First-principles data

* Si-I, F–Pt complex (F_i–Pt_Si), net spin 1 μB at charge 0 and 0 μB at charge -1, in a metastable form at charge 0: DFT (r2SCAN) (remark: such energies were too low in their lab check) vertical emission energy for recombination of a conduction band electron with the defect in charge state 0 0.31 eV, Franck-Condon photoionization energy for electron release from charge -1 0.52 eV, photon energy of vertical emission on hole capture at charge -1, if radiative 0.25 eV, vertical valence-band-to-defect transition energy, initial charge 0 0.46 eV
* baddeleyite-type HfO2, Sn–C complex (Sn_Hf–C_O), on the O site with 3 Hf neighbours at a mean 2.08 Å, net spin 0 μB at charge +2 and 1 μB at charge +1, in a metastable form at charge +2: DD-r2SCAN (remark: a lower electronic state was found; one charge is never the lowest (negative U); such values missed their lab check) vertical emission energy for recombination of a conduction band electron with the defect in charge state +2 2.57 eV, Franck-Condon photoionization energy for electron release from charge +1 5.28 eV
* zincblende GaP, Ta substitutional on Ga (Ta_Ga), net spin 0 μB at charge +2 and 1 μB at charge +1: HISS (remark: such values missed their lab check) vertical emission energy for recombination of a conduction band electron with the defect in charge state +2 2.04 eV, Franck-Condon photoionization energy for electron release from charge +1 2.36 eV, photon energy of vertical emission on hole capture at charge +1, if radiative 0.18 eV, vertical valence-band-to-defect transition energy, initial charge +2 0.50 eV
* 4H-SiC (P63mc), Mg on Si's site next to interstitial C, on the quasi-cubic site of Si, net spin 0 μB at charge 0 and 1 μB at charge -1: DD-r2SCAN (remark: such values missed their lab check) vertical emission energy for recombination of a conduction band electron with the defect in charge state 0 0.81 eV, Franck-Condon photoionization energy for electron release from charge -1 2.28 eV, photon energy of vertical emission on hole capture at charge -1, if radiative 1.23 eV, vertical valence-band-to-defect transition energy, initial charge 0 2.69 eV